{"formula": "Na3WO3F3", "sg": "No. 146", "xc": "DFT-HSE06", "calculated E_gap [eV]": 6.27}